Computed values

At the r2SCAN level, a Ga atom (neighbours O at 1.81, 1.83 and 1.84 Å; nearest metal Ga at 2.88 Å; 1.81 Å from the defect) at an O vacancy (charge +1; the missing O was bonded to 2 Ga and 1 Zn; nearest metals Ga at 1.4 Å, Ga at 1.8 Å, Zn at 2.6 Å, Ga at 3.5 Å and Zn at 3.6 Å) in amorphous Ga-Zn-O with Ga:Zn = 2:1 (remark: a learned potential made the glass; this form is never the stable one in HSE06) shows a l = 0 component of the spin population in the atom's PAW augmentation sphere of 0.048 electrons, a p-electron spin moment of the atom within its PAW sphere of 0.075 electrons and a local d spin magnetization in the PAW sphere of 0.015 electrons.
According to r2SCAN, an O atom (neighbours Zn at 1.96 Å (which has 4 O), In at 2.10 Å (4 O), In at 2.16 Å (6 O), Ga at 2.19 Å (5 O); 3.34 Å from the defect) at an O vacancy (charge +1; the missing O was bonded to 1 In and 3 Zn; nearest metals Zn at 1.8 Å, In at 2.0 Å, Zn at 2.5 Å, Zn at 2.8 Å and Zn at 3.7 Å) in amorphous oxide with a metal composition of In:Ga:Zn = 5:1:6 (remark: a learned potential made the glass; it may ionize in a larger cell; this form is never the stable one in HSE06) has a l = 0 component of the spin population in the atom's PAW augmentation sphere of 0.007 electrons and a p-electron spin moment of the atom within its PAW sphere of 0.100 electrons.
According to HSE06 on r²SCAN geometries, an O atom (neighbours Ga at 2.03 Å (which has 5 O), Ga at 2.07 Å (5 O), In at 2.08 Å (5 O), In at 2.20 Å (6 O); 2.53 Å from the defect) at an O vacancy holding two H (charge +1; as two H on metals; the missing O was bonded to 3 In and 1 Zn; nearest metals Zn at 1.7 Å, In at 2.3 Å, In at 2.3 Å, In at 2.5 Å and Zn at 3.0 Å) in InGaZnO4 in the amorphous state (remark: a learned potential made the glass; the structure isn't a minimum in HSE06; this form is never the stable one in HSE06) has a l = 0 component of the spin population in the atom's PAW augmentation sphere of 0.002 electrons and a p-electron spin moment of the atom within its PAW sphere of 0.052 electrons.
According to r2SCAN, a Ga atom (neighbours O at 1.83, 1.84, 1.87 and 1.95 Å; nearest metal Zn at 2.81 Å; 4.54 Å from the defect) at an O vacancy (charge +1; the missing O was bonded to 1 In, 1 Ga and 2 Zn; nearest metals Ga at 1.9 Å, Zn at 1.9 Å, In at 2.1 Å, Zn at 2.4 Å and In at 3.3 Å) in amorphous oxide with a metal composition of In:Ga:Zn = 1:1:2 (remark: a learned potential made the glass; it may ionize in a larger cell; this form is never the stable one in HSE06) has a l = 0 component of the spin population in the atom's PAW augmentation sphere of 0.006 electrons, a p-electron spin moment of the atom within its PAW sphere of 0.004 electrons and a local d spin magnetization in the PAW sphere of 0.000 electrons.
According to HSE06 on r²SCAN geometries, an In atom (neighbours O at 2.09, 2.10, 2.12, 2.15 and 2.20 Å; nearest metal Zn at 2.87 Å; 2.54 Å from the defect) at interstitial H (charge 0; as H on metal; nearest metals Zn at 2.2 Å, In at 2.5 Å, In at 2.6 Å, In at 2.9 Å and Zn at 3.0 Å) in amorphous In-Zn-O with In:Zn = 1:2 (remark: a learned potential made the glass; the structure isn't a minimum in HSE06; this form is never the stable one in HSE06) has a l = 0 component of the spin population in the atom's PAW augmentation sphere of -0.004 electrons, a p-electron spin moment of the atom within its PAW sphere of -0.003 electrons and a local d spin magnetization in the PAW sphere of 0.002 electrons.
At the r2SCAN level, a Ga atom (neighbours O at 1.83, 1.87 and 1.89 Å; nearest metal Ga at 2.63 Å; 1.85 Å from the defect) with the most spin in its sphere at an O vacancy holding one H (charge 0; as H on metal; the missing O was bonded to 3 Ga; nearest metals Ga at 1.7 Å, Ga at 1.9 Å, Ga at 2.1 Å, Ga at 3.4 Å and Ga at 3.5 Å) in amorphous Ga-Zn oxide (Ga:Zn = 5:1) (remark: a learned potential made the glass; it may ionize in a larger cell; this form is never the stable one in HSE06) shows a l = 0 component of the spin population in the atom's PAW augmentation sphere of 0.083 electrons, a p-electron spin moment of the atom within its PAW sphere of 0.067 electrons and a local d spin magnetization in the PAW sphere of 0.010 electrons.
According to r2SCAN, an In atom (neighbours O at 2.08, 2.10, 2.16, 2.32 and 2.33 Å; nearest metal In at 3.21 Å; 2.06 Å from the defect) at an O vacancy (charge +1; the missing O was bonded to 3 In; nearest metals In at 1.9 Å, In at 2.1 Å, In at 2.3 Å, In at 3.4 Å and In at 3.4 Å) in amorphous In-Ga oxide (In:Ga = 2:1) (remark: a learned potential made the glass; this form is never the stable one in HSE06) has a l = 0 component of the spin population in the atom's PAW augmentation sphere of 0.022 electrons, a p-electron spin moment of the atom within its PAW sphere of 0.020 electrons and a local d spin magnetization in the PAW sphere of 0.012 electrons.
According to r2SCAN, an O atom (neighbours Ga at 1.88 Å (which has 4 O), Ga at 1.91 Å (4 O), Ga at 1.92 Å (4 O); 2.91 Å from the defect) at an O vacancy (charge +1; the missing O was bonded to 1 Ga and 2 Zn; nearest metals Ga at 1.6 Å, Zn at 1.6 Å, Zn at 2.5 Å, Ga at 3.3 Å and Ga at 3.3 Å) in amorphous Ga-Zn-O with Ga:Zn = 1:1 (remark: a learned potential made the glass; this form is never the stable one in HSE06) has a l = 0 component of the spin population in the atom's PAW augmentation sphere of 0.010 electrons and a p-electron spin moment of the atom within its PAW sphere of 0.063 electrons.
According to r2SCAN, an In atom (neighbours O at 2.09, 2.18, 2.20 and 2.42 Å; nearest metal Ga at 3.09 Å; 2.07 Å from the defect) with the most spin in its sphere at an O vacancy (charge +1; the missing O was bonded to 1 In and 2 Ga; nearest metals In at 2.1 Å, Ga at 2.3 Å, Ga at 2.4 Å, In at 3.1 Å and Ga at 3.5 Å) in amorphous In-Ga-O with In:Ga = 1:2 (remark: a learned potential made the glass; this form is never the stable one in HSE06) has a l = 0 component of the spin population in the atom's PAW augmentation sphere of 0.197 electrons, a p-electron spin moment of the atom within its PAW sphere of 0.086 electrons and a local d spin magnetization in the PAW sphere of -0.002 electrons.
At the LAK on r²SCAN geometries level, a Zn atom (neighbours O at 1.93, 2.05, 2.12 and 2.13 Å; H at 1.70 Å; nearest metal Zn at 3.04 Å; 1.7 Å from the defect) at interstitial H (charge 0; as H on metal; nearest metals Zn at 1.7 Å, Zn at 1.7 Å, Ga at 2.9 Å, Zn at 3.0 Å and Zn at 3.1 Å) in amorphous Ga-Zn-O with Ga:Zn = 1:5 (remark: a learned potential made the glass; the structure isn't a minimum in HSE06; this form is never the stable one in HSE06) shows a l = 0 component of the spin population in the atom's PAW augmentation sphere of -0.008 electrons, a p-electron spin moment of the atom within its PAW sphere of -0.011 electrons and a local d spin magnetization in the PAW sphere of 0.100 electrons.
According to r2SCAN, an O atom (neighbours Ga at 1.88 Å (which has 4 O), Zn at 1.93 Å (4 O), Zn at 1.95 Å (4 O), In at 2.63 Å (4 O); 3.05 Å from the defect) at an O vacancy (charge +1; the missing O was bonded to 1 In and 2 Zn; nearest metals In at 2.0 Å, Zn at 2.5 Å, Zn at 2.9 Å, Zn at 2.9 Å and Zn at 3.0 Å) in amorphous oxide with a metal composition of In:Ga:Zn = 1:3:6 (remark: a learned potential made the glass; it may ionize in a larger cell; this form is never the stable one in HSE06) has a l = 0 component of the spin population in the atom's PAW augmentation sphere of 0.007 electrons and a p-electron spin moment of the atom within its PAW sphere of 0.037 electrons.
According to r2SCAN, a Zn atom (neighbours O at 1.95, 1.95, 2.13 and 2.28 Å; nearest metal Zn at 2.93 Å; 2.0 Å from the defect) at an O vacancy (charge +1; the missing O was bonded to 1 In, 1 Ga and 1 Zn; nearest metals In at 1.9 Å, Zn at 2.0 Å, Ga at 2.7 Å, Zn at 3.4 Å and Ga at 3.5 Å) in amorphous oxide with a metal composition of In:Ga:Zn = 1:2:1 (remark: a learned potential made the glass; it may ionize in a larger cell; this form is never the stable one in HSE06) has a l = 0 component of the spin population in the atom's PAW augmentation sphere of 0.032 electrons, a p-electron spin moment of the atom within its PAW sphere of 0.023 electrons and a local d spin magnetization in the PAW sphere of 0.003 electrons.
At the LAK on r²SCAN geometries level, an H atom (neighbours Zn at 1.74 Å (which has 3 O), Ga at 1.76 Å (4 O); nearest O at 2.54 and 2.63 Å) at an O vacancy holding one H (charge 0; as H on metal; the missing O was bonded to 1 In, 1 Ga and 1 Zn; nearest metals Ga at 1.9 Å, In at 2.0 Å, Zn at 2.3 Å, In at 2.8 Å and Ga at 3.0 Å) in amorphous oxide with a metal composition of In:Ga:Zn = 3:2:1 (remark: a learned potential made the glass; it may ionize in a larger cell; this form is never the stable one in HSE06) shows a l = 0 component of the spin population in the atom's PAW augmentation sphere of 0.011 electrons.
At the HSE06 on r²SCAN geometries level, an O atom (neighbours Zn at 1.89 Å (which has 4 O), Zn at 1.90 Å (4 O), In at 2.04 Å (4 O); 3.15 Å from the defect) at an O vacancy (charge +1; the missing O was bonded to 1 In and 3 Zn; nearest metals In at 1.8 Å, Zn at 1.9 Å, Zn at 2.2 Å, Zn at 2.6 Å and Zn at 3.3 Å) in amorphous In-Zn oxide (In:Zn = 1:1) (remark: a learned potential made the glass; it may ionize in a larger cell; this form is never the stable one in HSE06) shows a l = 0 component of the spin population in the atom's PAW augmentation sphere of 0.004 electrons and a p-electron spin moment of the atom within its PAW sphere of 0.046 electrons.
At the r2SCAN level, a Ga atom (neighbours O at 1.86, 1.87, 1.91 and 1.92 Å; nearest metal Ga at 2.78 Å; 1.9 Å from the defect) at an O vacancy (charge +1; the missing O was bonded to 3 Ga; nearest metals Ga at 1.7 Å, Ga at 1.9 Å, Ga at 2.1 Å, Ga at 3.0 Å and Ga at 3.5 Å) in amorphous Ga2O3 (remark: a learned potential made the glass; this form is never the stable one in HSE06) shows a l = 0 component of the spin population in the atom's PAW augmentation sphere of 0.017 electrons, a p-electron spin moment of the atom within its PAW sphere of 0.020 electrons and a local d spin magnetization in the PAW sphere of 0.010 electrons.
According to r2SCAN, an O atom (neighbours In at 2.09 Å (which has 5 O), In at 2.19 Å (6 O), In at 2.27 Å (5 O), In at 2.27 Å (5 O); 2.54 Å from the defect) at an O vacancy (charge +1; the missing O was bonded to 3 In and 1 Zn; nearest metals In at 2.1 Å, In at 2.3 Å, Zn at 2.6 Å, In at 2.7 Å and Zn at 2.9 Å) in amorphous In-Ga-Zn oxide (In:Ga:Zn = 3:1:1) (remark: a learned potential made the glass; it may ionize in a larger cell; this form is never the stable one in HSE06) has a l = 0 component of the spin population in the atom's PAW augmentation sphere of 0.006 electrons and a p-electron spin moment of the atom within its PAW sphere of 0.018 electrons.
At the r2SCAN level, an In atom (neighbours O at 2.12, 2.12 and 2.16 Å; H at 2.25 Å; nearest metal In at 3.11 Å; 1.95 Å from the defect) with the most spin in its sphere at an O vacancy holding one H (charge 0; as H on metal; the missing O was bonded to 3 In; nearest metals In at 2.0 Å, In at 2.2 Å, In at 2.4 Å, Zn at 3.4 Å and Zn at 3.5 Å) in amorphous In-Ga-Zn oxide (In:Ga:Zn = 3:1:2) (remark: a learned potential made the glass; it may ionize in a larger cell; this form is never the stable one in HSE06) shows a l = 0 component of the spin population in the atom's PAW augmentation sphere of 0.209 electrons, a p-electron spin moment of the atom within its PAW sphere of 0.073 electrons and a local d spin magnetization in the PAW sphere of -0.005 electrons.
At the HSE06 on r²SCAN geometries level, an O atom (neighbours In at 2.07 Å (which has 3 O), In at 2.09 Å (4 O), In at 2.20 Å (6 O); 2.14 Å from the defect) at an O vacancy (charge +1; the missing O was bonded to 2 In and 2 Zn; nearest metals In at 1.8 Å, Zn at 2.3 Å, Zn at 2.6 Å, In at 2.6 Å and Zn at 3.3 Å) in amorphous In-Zn oxide (In:Zn = 2:1) (remark: a learned potential made the glass; it may ionize in a larger cell; this form is never the stable one in HSE06) shows a l = 0 component of the spin population in the atom's PAW augmentation sphere of 0.009 electrons and a p-electron spin moment of the atom within its PAW sphere of 0.082 electrons.
At the r2SCAN level, a Zn atom (neighbours O at 1.92, 1.97 and 2.00 Å; nearest metal Zn at 2.49 Å; 2.06 Å from the defect) with the most spin in its sphere at an O vacancy (charge +1; the missing O was bonded to 1 In and 3 Zn; nearest metals Zn at 1.6 Å, In at 2.1 Å, Zn at 2.1 Å, Zn at 2.5 Å and Zn at 3.1 Å) in amorphous In-Zn-O with In:Zn = 1:3 (remark: a learned potential made the glass; it may ionize in a larger cell; this form is never the stable one in HSE06) shows a l = 0 component of the spin population in the atom's PAW augmentation sphere of 0.047 electrons, a p-electron spin moment of the atom within its PAW sphere of 0.046 electrons and a local d spin magnetization in the PAW sphere of 0.007 electrons.
According to HSE06 on r²SCAN geometries, an H atom (neighbours Zn at 1.69 Å (which has 4 O), Zn at 1.70 Å (3 O); nearest O at 2.51 and 2.64 Å) at interstitial H (charge 0; as H on metal; nearest metals Zn at 1.7 Å, Zn at 1.7 Å, Zn at 2.6 Å, Zn at 2.8 Å and Zn at 3.1 Å) in amorphous oxide with a metal composition of In:Ga:Zn = 2:1:3 (remark: a learned potential made the glass; this form is never the stable one in HSE06) has a l = 0 component of the spin population in the atom's PAW augmentation sphere of 0.142 electrons.
According to LAK on r²SCAN geometries, an O atom (neighbours Ga at 1.80 Å (which has 4 O), Ga at 1.98 Å (5 O), In at 2.16 Å (4 O); 3.56 Å from the defect) at an O vacancy (charge +1; the missing O was bonded to 1 In, 1 Ga and 1 Zn; nearest metals Ga at 1.7 Å, Zn at 2.0 Å, In at 2.1 Å, In at 3.2 Å and Zn at 3.5 Å) in amorphous oxide with a metal composition of In:Ga:Zn = 2:3:1 (remark: a learned potential made the glass; this form is never the stable one in HSE06) has a l = 0 component of the spin population in the atom's PAW augmentation sphere of 0.003 electrons and a p-electron spin moment of the atom within its PAW sphere of 0.046 electrons.
According to LAK on r²SCAN geometries, an O atom (neighbours Ga at 1.87 Å (which has 5 O), Zn at 1.96 Å (4 O), In at 2.11 Å (5 O); H at 2.25 Å; 2.25 Å from the defect) at interstitial H (charge 0; as H on metal; nearest metals Zn at 1.9 Å, In at 2.2 Å, Ga at 2.2 Å, Ga at 3.1 Å and Ga at 3.3 Å) in amorphous oxide with a metal composition of In:Ga:Zn = 1:3:2 (remark: a learned potential made the glass; the structure isn't a minimum in HSE06; this form is never the stable one in HSE06) has a l = 0 component of the spin population in the atom's PAW augmentation sphere of 0.005 electrons and a p-electron spin moment of the atom within its PAW sphere of 0.166 electrons.
According to HSE06 on r²SCAN geometries, an In atom (neighbours O at 2.11, 2.16, 2.21, 2.24, 2.27 and 2.30 Å; nearest metal Zn at 3.17 Å; 4.74 Å from the defect) at an O vacancy holding one H (charge 0; as H on metal; the missing O was bonded to 3 In and 1 Zn; nearest metals In at 1.8 Å, Zn at 2.1 Å, In at 2.2 Å, In at 2.4 Å and Ga at 3.3 Å) in amorphous In-Ga-Zn oxide (In:Ga:Zn = 2:1:1) (remark: a learned potential made the glass; it may ionize in a larger cell; this form is never the stable one in HSE06) has a l = 0 component of the spin population in the atom's PAW augmentation sphere of 0.001 electrons, a p-electron spin moment of the atom within its PAW sphere of -0.001 electrons and a local d spin magnetization in the PAW sphere of 0.000 electrons.
At the LAK on r²SCAN geometries level, an O atom (neighbours In at 2.13 Å (which has 6 O), In at 2.17 Å (5 O), In at 2.19 Å (5 O), In at 2.27 Å (6 O); 3.29 Å from the defect) at an O vacancy holding one H (charge 0; as H on metal; the missing O was bonded to 4 In; nearest metals In at 1.9 Å, In at 2.0 Å, In at 2.4 Å, In at 3.8 Å and In at 3.8 Å) in amorphous In-Ga oxide (In:Ga = 3:1) (remark: a learned potential made the glass; it may ionize in a larger cell; this form is never the stable one in HSE06) shows a l = 0 component of the spin population in the atom's PAW augmentation sphere of 0.005 electrons and a p-electron spin moment of the atom within its PAW sphere of 0.038 electrons.